Computed values

* Sr2MgReN4 (P21/m): r2SCAN meta-GGA DOS at E_F with SOC 0.16 per eV per atom
* monoclinic Sr3Pt4Si2 (C2/m, #12): r2SCAN meta-GGA DOS at E_F with SOC 0.34 per eV per atom
* monoclinic GeTa2Te4 (P2_1/c, #14): r²SCAN+rVV10 DOS at E_F with SOC 0.03 per eV per atom
* cubic NaAc3S4 (Pm-3m, #221): r²SCAN+rVV10 DOS at E_F with SOC 0.25 per eV per atom
* MgHf2Rh4Zn (R-3m): r2SCAN meta-GGA DOS at E_F with SOC 0.16 per eV per atom, SOC-corrected cohesive energy 5.44 eV/atom
* Rh2IrZn (Cm): r2SCAN meta-GGA DOS at E_F with SOC 0.94 per eV per atom, SOC-corrected cohesive energy 4.76 eV/atom
* cubic LaMgAuIn (F-43m, #216): r2SCAN meta-GGA DOS at E_F with SOC 0.38 per eV per atom
* orthorhombic Cr5Ir6Al (Immm, #71): r2SCAN meta-GGA DOS at E_F with SOC 0.73 per eV per atom, SOC-corrected cohesive energy 5.30 eV/atom